Simulation summary

compound & space group & case & theory & remark & ¹³⁹La Fermi contact hyperfine coupling [MHz] & ¹³⁹La dipolar hyperfine term A$_{dip}$ (A∥ = A$_{iso}$ + 2A_dip) [MHz] \\
\hline
hexagonal La2O3 & P-3m1 & Co on La's site, charge -2, spin 1, about C1 symmetry, nucleus: La with 7 O at 2.36 to 2.74 Å and 1 Co at 3.08 Å, 3.08 Å from the atom with the most spin & DFT-HSE06 & hardly checked against measurements for such a metal; the isotropic part lacks core polarization & -4.17 & -0.56 \\